DFT results

A Zr-on-Bi substitution (ZrBi) (site 1 of 3) in Sc2Bi3SbTe9 (Cm) (16.7% Zr) was studied in r2SCAN+D3(BJ), where its net spin magnetization integrated over the cell equals 1 Bohr magnetons and its largest on-site spin moment equals 0.600 Bohr magnetons.

A neutral I vacancy (site 2 of 3) in N2H3I3 (P21/m) (32-atom cell) was studied in r2SCAN+rVV10, where its net spin magnetization integrated over the cell equals 1 Bohr magnetons and its largest on-site spin moment equals 0.623 Bohr magnetons.

Within DFT (PBEsol), a Se-on-I substitution (SeI) in K2TeI4 (I4/mmm) (1 in 16) is found to have a net spin magnetization integrated over the cell of 0.999 Bohr magnetons and a largest on-site spin moment of 0.239 Bohr magnetons.

A Sb-on-Sn substitution (SbSn) in SrSnS3 (R-3) (1 in 6) was studied in DFT (PBEsol) (remark: doubtful: the moment doesn't fit the electron count, so bands are partly filled on this k-mesh), where its net spin magnetization integrated over the cell equals 0.875 Bohr magnetons and its largest on-site spin moment equals 0.132 Bohr magnetons.

Within hybrid DFT (HSE06), a neutral Sb vacancy (VSb) (next to 1 Al and 3 Ga) in Ga4Al2P3Sb3 (Pm) (24-atom cell) (remark: doubtful) is found to have a net spin magnetization integrated over the cell of 0.000 Bohr magnetons and a largest on-site spin moment of 0.000 Bohr magnetons.

Within DFT (r2SCAN), a H-on-O substitution (HO) (site 2 of 4) in Ba2Sc2O5 (C2/c) (1 in 20) (remark: doubtful: two programs disagree under PBEsol) is found to have a net spin magnetization integrated over the cell of 1 Bohr magnetons.

Within DFT (r2SCAN), a F-on-O substitution (FO) in RaBiO2I (C2/c) (1 in 12) is found to have a net spin magnetization integrated over the cell of 1 Bohr magnetons and a largest on-site spin moment of 0.138 Bohr magnetons.

A Sb-on-Rh substitution (SbRh) in MgRhF6 (R-3) (1 in 4) was studied in r2SCAN+D3(BJ), where its net spin magnetization integrated over the cell equals 2 Bohr magnetons and its largest on-site spin moment equals 0.422 Bohr magnetons.

Within hybrid DFT (HSE06), a Sb-on-Mo substitution (SbMo) (8-fold site) in a sheet of MoSTe (1 in 12) is found to have a net spin magnetization integrated over the cell of 1 Bohr magnetons and a largest on-site spin moment of 0.313 Bohr magnetons.

Within DFT (PBEsol), a Zn-on-Al substitution (ZnAl) in johachidolite (CaAlB3O7) (1 in 4) is found to have a net spin magnetization integrated over the cell of 1 Bohr magnetons and a largest on-site spin moment of 0.170 Bohr magnetons.

A neutral interstitial O atom (O_i) in AcGaF6 (R-3m) (24-atom cell) was studied in DFT (PBEsol), where its net spin magnetization integrated over the cell equals 2 Bohr magnetons and its largest on-site spin moment equals 1.457 Bohr magnetons.

An Ir-on-Zn substitution (IrZn) in orthorhombic Cu2ZnGeS4 (1 in 4) was studied in r2SCAN+D3(BJ)-ATM, where its net spin magnetization integrated over the cell equals 1 Bohr magnetons and its largest on-site spin moment equals 0.453 Bohr magnetons.

Within mTASK, a Pd-on-Al substitution (PdAl) in YAlO3 perovskite (1 in 8) is found to have a net spin magnetization integrated over the cell of 1 Bohr magnetons and a largest on-site spin moment of 0.611 Bohr magnetons.

Within DFT (r2SCAN), a neutral Al vacancy (VAl) (site 2 of 2) in Sc2GaAl2N5 (Imm2) (50-atom cell) is found to have a net spin magnetization integrated over the cell of 3 Bohr magnetons and a largest on-site spin moment of 0.652 Bohr magnetons.

A neutral Zn vacancy (VZn) (site 1 of 3) in ordered Cd0.25Zn0.75Se (R3m) (32-atom cell) was studied in mTASK (remark: doubtful: the moment doesn't fit the electron count, so bands are partly filled on this k-mesh), where its net spin magnetization integrated over the cell equals 1.573 Bohr magnetons and its largest on-site spin moment equals 0.227 Bohr magnetons.

Within DFT (r2SCAN), an Ag-on-Ti substitution (AgTi) in Ruddlesden-Popper Sr2TiO4 (1 in 5) is found to have a net spin magnetization integrated over the cell of 1 Bohr magnetons and a largest on-site spin moment of 0.382 Bohr magnetons.